DFT results

When Pb2BiTaO6 [C2/m] is calculated with MACE-MPA-0+D3(BJ) (machine-learned potential), the heat of formation is -1.95 eV per atom.